Simulation summary

Ru (0001), bare, reaction [C5H14NSi]* + AlMe3 → Me* + [C5H14NSi]AlMe2* (AlMe3 = trimethylaluminium) at a full inhibitor layer of (dimethylamino)trimethylsilane (bound by SiMe3(NMe2) → SiC5H14N* + ½ H2; 1.9 per nm²), 1.57 nm² surface unit cell by r2SCAN+rVV10 (remark: an unconfirmed saddle) -> Bader net atomic charge of the reacting Ru at the saddle point 0.11 e, Bader net atomic charge of the reacting N at the saddle point -1.59 e, Bader net atomic charge of the reacting Al at the saddle point 2.35 e, Bader net atomic charge of the reacting C at the saddle point -0.27 e